Cl substituting for Si at the coincidence interface of Si-terminated CoSi2(111) with N-terminated WC-type TaN(0001), substituting for Si 2.0 Å from the interface plane, one solute atom per 0.86 nm², matched at 7:12 surface cells, rotated by 10.9°, TaN strained by -2.2% and -2.2%
functional: r²SCAN
remark: not checked against measurements; an idealized interface, with no sites tried inside the TaN; a lower structure may exist; the clean interface may be only metastable
segregation energy from substitutional solution in the CoSi2 bulk (negative when the solute is bound): -1.38 eV

Si substituting for Co at the Σ9 (221)[1-10] symmetric tilt grain boundary in fluorite CoSi2, one antisite atom per 1.27 nm²
functional: RPBE
remark: not checked against measurements
impurity segregation energy at the most favourable site with respect to a substitutional lattice site in bulk CoSi2 (negative = exothermic): -0.21 eV

S substituting for Co at the coincidence interface of Si-terminated CoSi2(111) with two sheets of graphene, solute density one per 1.10 nm², 3:7 coincidence cell, 10.9° rotation, graphene strained by 0.1% and 0.1%
functional: r²SCAN+rVV10
remark: not checked against measurements; an idealized interface, with no sites tried inside the graphene; the solute relaxes over 1 Å off that site
impurity segregation energy at the most favourable site with respect to a substitutional lattice site in bulk CoSi2 (negative = exothermic): -1.80 eV

S substituting for Si at the coincidence interface of Si-terminated CoSi2(111) with N-terminated wurtzite AlN(000-1), substitution at the most open Si site, coverage one solute per 1.10 nm², 9 and 13 surface cells matched, relative rotation 13.9°, AlN strained 0.7% and 0.7%
functional: r²SCAN
remark: not checked against measurements; an idealized interface, with no sites tried inside the AlN
segregation energy from substitutional solution in the CoSi2 bulk (negative when the solute is bound): -0.42 eV

P substituting for Co at the coincidence interface of Si-terminated CoSi2(111) with β-Si3N4(0001), 0.49 nm² of interface per solute atom, surface cell ratio 4:1, relative rotation 0°, residual Si3N4 strain -1.2% / -1.2%
functional: r²SCAN
remark: not checked against measurements; an idealized interface, with no sites tried inside the Si3N4
impurity segregation energy at the most favourable site with respect to a substitutional lattice site in bulk CoSi2 (negative = exothermic): -0.77 eV

atom of carbon in place of silicon at the coincidence boundary between (0001)-oriented ruthenium and the Si-terminated (111) face of CoSi2, area per solute 0.86 nm², surface cell ratio 7:13, relative rotation 5.2°, residual Ru strain 2% / 2%
functional: RPBE
remark: not checked against measurements; an idealized interface, with no sites tried inside the Ru; the solute relaxes over 1 Å off that site
impurity segregation energy at the most favourable site with respect to a substitutional lattice site in bulk CoSi2 (negative = exothermic): -1.15 eV

C substituting for Si at the coincidence interface of Si-terminated CoSi2(111) with Si-terminated 3C-SiC(111), one solute atom per 1.10 nm², matched at 9:13 surface cells, rotated by 13.9°, SiC strained by 1.5% and 1.5%
functional: r²SCAN
remark: not checked against measurements; an idealized interface, with no sites tried inside the SiC
impurity segregation energy at the most favourable site with respect to a substitutional lattice site in bulk CoSi2 (negative = exothermic): -1.72 eV